First-principles data

Q: What does r²SCAN give for PdAu2In in P3m1, no. 156?
A: The near-Fermi-level density of states (DOS, window half-width ≈ 0.2 eV) is 0.358 states/eV per atom and the average band velocity magnitude at EF is 7.665 10⁵ m/s.

Task: estimate the LDA result for hexagonal WC in P-6m2 (+2.4% uniaxial strain along [1-100]).
Answer: near-Fermi-level density of states (DOS, window half-width ≈ 0.2 eV) 0.154 states/eV per atom, average band velocity magnitude at EF 5.408 10⁵ m/s, E_strained − E_unstrained 11.11 meV atom⁻¹ and tension-positive uniaxial stress 14.91 GPa